Calculated properties

amorphous C90Si10 at 3.235 g/cm³ was studied in r²SCAN+rVV10 (remark: a learned potential made the glass), where its constant-volume specific heat (harmonic approximation, 100 K) equals 0.0779 J/g·K, its constant-volume specific heat (harmonic approximation, 150 K) equals 0.197 J/g·K, its constant-volume specific heat (harmonic approximation, 200 K) equals 0.344 J/g·K, its constant-volume specific heat (harmonic approximation, 250 K) equals 0.503 J/g·K, its constant-volume specific heat (harmonic approximation, 300 K) equals 0.659 J/g·K and its constant-volume specific heat (harmonic approximation, 400 K) equals 0.934 J/g·K.
amorphous aluminum hafnium silicon oxynitride (Hf/(Al+Hf+Si) = 0.38, Si/(Al+Hf+Si) = 0.1, N/(N+O) = 0.5) was studied in r²SCAN+rVV10 (remark: a learned potential made the glass; this method failed its lab check; its conductivities tend to be low), where its 100 K thermal conductivity by the Allen-Feldman (AF) method equals 0.341 W m⁻¹ K⁻¹, its 150 K thermal conductivity by the Allen-Feldman (AF) method equals 0.512 W m⁻¹ K⁻¹, its 200 K thermal conductivity by the Allen-Feldman (AF) method equals 0.651 W m⁻¹ K⁻¹, its 250 K thermal conductivity by the Allen-Feldman (AF) method equals 0.758 W m⁻¹ K⁻¹, its 400 K thermal conductivity by the Allen-Feldman (AF) method equals 0.944 W m⁻¹ K⁻¹ and its 500 K thermal conductivity by the Allen-Feldman (AF) method equals 1.01 W m⁻¹ K⁻¹.
amorphous As0.32Sb0.15Te0.297S0.233 was studied in HSE06 (remark: a learned potential made the glass), where its computed electronic band gap ignoring tail states equals 1.702 eV.
amorphous Sr0.4Al0.3Si0.3O1.45 was studied in r²SCAN+rVV10 (remark: a learned potential made the glass; this method failed its lab check; its conductivities tend to be low), where its 100 K thermal conductivity by the Allen-Feldman (AF) method equals 0.378 W m⁻¹ K⁻¹, its 150 K thermal conductivity by the Allen-Feldman (AF) method equals 0.493 W m⁻¹ K⁻¹, its 200 K thermal conductivity by the Allen-Feldman (AF) method equals 0.569 W m⁻¹ K⁻¹, its 250 K thermal conductivity by the Allen-Feldman (AF) method equals 0.623 W m⁻¹ K⁻¹, its 400 K thermal conductivity by the Allen-Feldman (AF) method equals 0.714 W m⁻¹ K⁻¹ and its 500 K thermal conductivity by the Allen-Feldman (AF) method equals 0.744 W m⁻¹ K⁻¹.
amorphous silicon-hydrogen (79 at.% Si and 21 at.% H, ρ = 2.191 g/cm³) was studied in r²SCAN+rVV10 (remark: a learned potential made the glass), where its system pressure equals 2.8 GPa.
Within r²SCAN+rVV10, amorphous silicon boron oxynitride (B/(Si+B) = 0.2, N/(N+O) = 0.4) (remark: a learned potential made the glass) is found to have a ⟨Z*⟩ of B of 2.05 e, a ⟨Z*⟩ of N of -2.10 e, a ⟨Z*⟩ of O of -1.80 e and a ⟨Z*⟩ of Si of 3.27 e.
Interstitial Ru in amorphous HfSiO4 (mean over sites) was studied in HSE06 (remark: this method failed its lab check; a learned potential made the glass), where its ε(+3/+2) − Ev equals 1.65 eV, its Ec − ε(+3/+2) equals 4.29 eV, its ε(+2/+1) − Ev equals 3.04 eV, its Ec − ε(+2/+1) equals 2.90 eV, its ε(+1/0) − Ev equals 3.73 eV and its Ec − ε(+1/0) equals 2.21 eV.
Within r²SCAN+rVV10, amorphous Si92Mg8 oxide (remark: a learned potential made the glass) is found to have a mass density ρm of 2.287 g/cm3, a Young modulus of 71.259 GPa, a mean coordination of the cations of 4.024, an average bond length d_avg of 1.653 Å and a formation energy of -2.960 eV atom⁻¹.